{"compound": "C diffusion along the coincidence interface of Mo(110) with two sheets of graphene", "system": "matched at 16:22 surface cells, rotated by 6.2°, graphene strained by -0.1% and -2.6%", "method": "r2SCAN+rVV10", "remark": "the same calculation in r2SCAN missed its lab check; an idealized interface; some host atoms leave their sites in the lowest form", "E_m of interstitial C along [-111] [eV]": 1.89, "E_m of interstitial C along [1-12] [eV]": 1.89}
{"compound": "C diffusion along the Σ9 (114)[1-10] symmetric tilt grain boundary in bcc Mo", "method": "DFT (PBEsol)", "remark": "the same calculation in r2SCAN missed its lab check", "E_m of interstitial C along [1-10] [eV]": 1.77, "E_m of interstitial C along [22-1] [eV]": 3.57}